Computed values

The neutral point defect La_Ag (6-fold site) in LaAg3Sb2 (P-3m1) (supercell size: 36 atoms) was studied in r2SCAN meta-GGA, where its mean outward shift of the defect site's first shell of neighbours equals 0.279 Å and its largest shift of a host atom equals 0.324 Å. The neutral point defect Va_Pt (next to 1 Au and 11 Pt) in Pt8Au (I4/mmm) (supercell size: 27 atoms) was studied in r2SCAN meta-GGA, where its mean outward shift of the defect site's first shell of neighbours equals -0.065 Å and its largest shift of a host atom equals 0.103 Å. The neutral point defect Va_H (site 1 of 3) in SrMg2H6 (P4/mmm) (supercell size: 72 atoms) was studied in r2SCAN meta-GGA, where its mean outward shift of the defect site's first shell of neighbours equals 0.023 Å and its largest shift of a host atom equals 0.034 Å. The neutral point defect Va_As in Sc3As2Te (I4/mmm) (supercell size: 30 atoms) was studied in r2SCAN meta-GGA, where its mean outward shift of the defect site's first shell of neighbours equals 0.152 Å and its largest shift of a host atom equals 0.267 Å.